Simulation summary

Sn5Ge2Si5 in P3m1, No. 156, P dopant on a Si site (site 5 of 5), 1 in 15 | DFT (LDA) | density of states within about 0.4 eV of the Fermi level: 0.131 states/eV per atom
InZnNO in Pca21, No. 29, (100) face, 11.7 Å film | SOGGA | ionization energy: 5.30 eV
Cu2RhTi in I4/mmm, No. 139, (100) face, 7.1 Å film | DFT-PBEsol | work function: 4.51 eV
Zn2Au5CuY8 in I4/mmm, No. 139 | HISS | density of states within about 0.4 eV of the Fermi level: 0.454 states/eV per atom
InBaTeO6 in P312, No. 149 | MACE-MPA-0 (machine-learned potential) (remark: without LO-TO splitting) | highest zone-center phonon: 599 cm⁻¹
BaLi2GeO4 in I-42m, No. 121, (100) face, 5.4 Å film | DFT (r2SCAN) | surface energy: 0.80 J/m²
Ru2SrGe2 in I4/mmm, No. 139, Al dopant on a Ge site, 1 in 10 | DFT (LDA) (remark: doubtful: it includes the strain energy of another functional's geometry) | substitution energy: 0.68 eV
strontium hexaferrite (SrFe12O19) | DFT-PBEsol (remark: doubtful) | density of states within about 0.4 eV of the Fermi level: 0.711 states/eV per atom | spin polarisation near the Fermi level: -70.40 % | largest spin moment on one atom: 3.208 μB
Sn4TiSe10, sheet | hybrid DFT (HSE06) | ionization energy: 6.30 eV
Al2CuAu6 in Fmmm, No. 69, (001) face, 18.6 Å film | DFT (r2SCAN) | surface energy: 1.06 J/m²
Pb2CaTe3 in P-3m1, No. 164, (11-20) face, 11.3 Å film | DFT-PBEsol | ionization energy: 4.49 eV
Ga2In5CdAs6Sb2 in Cm, No. 8, middle pair | r2SCAN-L (remark: doubtful: it includes the strain energy of another functional's geometry) | interaction energy of the pair (negative for attraction): -0.021 eV
Co6GaAl5 in Cmmm, (010) surface, 18.0 Å film | DFT-PBEsol | work function: 4.94 eV
MgAl2Se4 in R-3m | rVV10 | formation energy: -0.96 eV per atom
VNbO5 in P4/nmm, No. 129 | DFT (r2SCAN) | lattice constant a: 6.772 Å | lattice constant c: 4.088 Å
Al3MoW2N6 in P3m1, No. 156 | hybrid DFT (HSE06) | density of states within about 0.4 eV of the Fermi level: 0.186 states/eV per atom | spin polarisation near the Fermi level: -26.92 % | largest spin moment on one atom: 0.384 μB
Ni4Rh in I4/m, No. 87 | SevenNet-0 (machine-learned potential) | volume: 11.6 Å³ per atom
IrSnTe4 in C2/m, (010) surface, 4.1 Å film | PET-MAD-S 1.6 (machine-learned potential) | surface energy: 0.47 J/m²
AgNiSr3 in C2/m, No. 12, (110) face, 12.0 Å film | SCAN+rVV10 | work function: 2.69 eV
La3RhPt2In3 in P31m, neutral In interstitial, 27-atom cell | vdW-DF2 (remark: doubtful: a label or description may not fit the structure that was computed) | density of states within about 0.4 eV of the Fermi level: 0.621 states/eV per atom
WTi5Ge2Si2 in Cmmm, No. 65 | hybrid DFT (HSE06) | calculated band gap: 0.00 eV
Sc5GeSe5 in C2/m, No. 12 | r2SCAN+SOC | density of states within about 0.4 eV of the Fermi level: 0.243 states/eV per atom
Pb3Sn2SSe4 in I4/mmm, (100) surface, 8.5 Å film | DFT-PBEsol | calculated smallest direct gap: 0.815 eV
TiWO4 in P21, No. 4, (001) face, 15.2 Å film | WC | ionization energy: 5.88 eV
La2Cu4GeP3 in P-4m2 | DFT (LDA) | density of states within about 0.4 eV of the Fermi level: 0.178 states/eV per atom
Ag8AuPt2 in C2/m, No. 12, (100) face, 21.0 Å film | DFT-PBEsol | density of states within about 0.2 eV of the Fermi level: 0.346 states/eV per atom
Mg4Ca3Ge4 in C2/m, No. 12, Sb dopant on a Ge site (6-fold site), 1 in 12 | optPBE-vdW | density of states within about 0.4 eV of the Fermi level: 0.185 states/eV per atom
Ga2Au2MgSr in P-3m1, No. 164, (10-10) face, 15.4 Å film | DFT-PBEsol | work function: 4.39 eV
BiLa2Te in R-3m, No. 166 | DFT-PBEsol | elastic constant C13: 46.97 GPa | elastic constant C33: 75.32 GPa | elastic constant C44: 49.72 GPa | Poisson's ratio (Hill average): 0.284 | longitudinal speed of sound in a polycrystal: 3.567 km/s | transverse speed of sound in a polycrystal: 1.960 km/s
V5Mo in P-3m1, neutral Mo vacancy, 36-atom cell, V-rich | DFT (LDA) (remark: doubtful: it includes the strain energy of another functional's geometry) | formation energy: 3.73 eV
Magnéli phase Ti6O11 in P-1, No. 2, Cl dopant on an O site (site 3 of 11), 1 in 22 | DFT (r2SCAN) | density of states within about 0.4 eV of the Fermi level: 0.343 states/eV per atom | spin polarisation near the Fermi level: 56.68 % | net spin moment of the cell: 4.994 μB | largest spin moment on one atom: 0.518 μB
InZnCo2Ir2Ti2 in P-4m2, No. 115, Ge dopant on an In site, 1 in 4 | DFT-PBEsol | substitution energy: -0.82 eV